First-principles data

crystal, case, method, remark, kt2 (electromechanical coupling) [%]
Hf-doped wurtzite AlN with Hf on 6.25% of cation sites and charge-compensating vacancies on 2.08% of cation sites, "(0001) layer biaxially strained by +3%, one Al₄₄Hf₃N₄₈ quasirandom cell, no configurational averaging", GGA-PBEsol, the same calculation in r2SCAN+rVV10 missed its lab check, 26.1
wurtzite Al₀.₆₇Sc₀.₃₃N:Be (18.8% of cation sites) with compensating N vacancies (6.25% of N sites), "cell and ions relaxed to zero stress, single Al₂₃Sc₁₆Be₉N₄₅ SQS cell", r2SCAN+rVV10, this method missed its lab check, 23.5
wurtzite GaN alloyed with Gd at 33.3% of the cation sites, "(0001) layer biaxially strained by -2%, one Ga₃₂Gd₁₆N₄₈ quasirandom cell, no configurational averaging", r²SCAN, not checked against measurements, 2.8
wurtzite-type AlN with calcium substituted on 16.7% and germanium on 16.7% of the cation sites, "cell and ions relaxed to zero stress, single Al₃₂Ca₈Ge₈N₄₈ SQS cell", HSE, the same calculation in r2SCAN+rVV10 missed its lab check, 4.4